Simulation summary

intermetallic BaCuZn3 (Cmcm) by r2SCAN → resistivity × MFP, worst axis 15.2 ×10⁻¹⁶ Ω m²
AlTe (aluminum telluride) (P-3m1) by r2SCAN+rVV10 → density of states effective mass for electrons 1.2 m0, N_c at 300 K 3.3e+19 cm⁻³, energy distance from the lowest conduction band to the next 0.61 eV, hole effective mass m_h* 0.40 m0, hole DOS mass m_dh 0.67 m0, valence-band effective DOS at 300 K 1.4e+19 cm⁻³
2H-LiTaS2 (P63/mmc) by r2SCAN shifted to the HSE06 gap → computed onset–gap separation (E_onset − E_gap) 1.01 eV, photon energy hν at the 10 per micron onset of direct absorption 2.24 eV, direct optical absorption coefficient α at λ = 589 nm 0.00 per μm, maximum theoretical PV efficiency for a 0.5-micrometer-thick absorber (direct absorption only) 8.6 %
Pd5PtZn6 (Immm) by r2SCAN → volume 14.0 Å³ per atom
NaMnCrF6 (sodium manganese chromium fluoride) (P321) by r2SCAN+U → Curie temperature 13 K, T_ord (mean field) 31 K, paramagnetic Curie temperature θ_p 18 K, bandwidth of spin-wave excitations 9.0 meV, spin stiffness D 5.5 meV Å², exchange stiffness parameter 0.11 pJ/m [lab value: Curie temperature = 21 K]
Mg2CoNiAs2 (magnesium cobalt nickel arsenide) (Ibam) by r2SCAN → shortest Co–As bond length 2.40 Å, shortest Ni–As bond length 2.45 Å, shortest Mg–As bond length 2.70 Å
KAlP4O12 (C2/m) by r2SCAN → number of electrons in occupied 3p states per K atom 6.0, VBM-referenced center of mass of the occupied K 3p partial DOS -10.42 eV, number of electrons in occupied 3p states per Al atom 0.8, VBM-referenced center of mass of the occupied Al 3p partial DOS -5.78 eV, number of electrons in occupied 3p states per P atom 1.2, VBM-referenced center of mass of the occupied P 3p partial DOS -6.03 eV
K2CdBe2S4 (potassium cadmium beryllium sulfide) (C2/m) by HSE06 → computed E_g 3.36 eV
intermetallic MgPtCuAu (Pmmm) by r2SCAN (remark: metallic, and in good metals electrons carry most of the heat) → B/G 2.35, speed of longitudinal sound waves 4.22 km/s, shear wave velocity 2.20 km/s, Debye-averaged speed of sound 2.46 km/s, Debye temperature T_D 297 K, κ_ph,min 0.79 W/m·K
Ba6P2SBr2 (C2/m) by r2SCAN+rVV10 → magnetic moment per atom 0.08 μB/atom
intermetallic FePd2 (Immm) by r2SCAN → number of electrons in occupied 3d states per Fe atom 6.4, occupied Fe 3d band center relative to the Fermi level -3.71 eV, number of electrons in occupied 4d states per Pd atom 9.4, occupied Pd 4d band center relative to the Fermi level -3.04 eV
Ag2BiCuF8 (P-1) by r2SCAN → shear modulus of elasticity 20.2 GPa, elastic modulus (E) 55.2 GPa, lateral contraction ratio ν 0.37, theoretical density 6.30 g/cc, bulk modulus (K) 68.9 GPa, universal elastic anisotropy index 0.78